crystal, case, method, remark, result
fluorine substituting for oxygen in amorphous InGaZnO₄ with a low density of 4.75 g/cm³, "at an O site originally bonded to Ga at 1.88 Å, In at 2.10 Å, In at 2.22 Å, Zn at 2.47 Å", r2SCAN meta-GGA, a learned potential made the glass; not checked against measurements; one site in one model; may include the glass's own relaxation; includes a lasting rearrangement of the glass; a lower form of another sort isn't counted, (+1/-1) thermodynamic transition level below the conduction band edge -0.29 eV
H interstitial in amorphous In-Sn-O (In:Sn = 5:1), mean over samples, r2SCAN meta-GGA, a learned potential made the glass; not checked against measurements; the RPA puts such levels lower in energy, "position of the (+1/-1) defect level below the bottom of the conduction band (energetically most favourable site for each charge, hydride centres only at -1) -1.58 eV"